Computed values

short-circuited metal-insulator-metal stack (metal: Al(111), insulator: wurtzite Ga0.67Sc0.33N(0001)), 8 cation planes thick, ordered alloy with zigzag chains of the rarer cation, fcc Al strained to fit the film, single domain, at the interface that the polarization points toward | r2SCAN+rVV10 (remark: not checked against measurements; an electrode reconstructed; an interface reacted) | Ga(film)–Al(electrode) contacts per unit interface area: 7.0 per nm² | shortest Ga(film)–Al(electrode) distance: 2.60 angstrom | average length of interfacial contacts between Ga atoms of the film and Al atoms of the electrode: 2.70 angstrom | Sc(film)–Al(electrode) contacts per unit interface area: 10.6 per nm² | shortest Sc(film)–Al(electrode) distance: 3.05 angstrom | average length of interfacial contacts between Sc atoms of the film and Al atoms of the electrode: 3.16 angstrom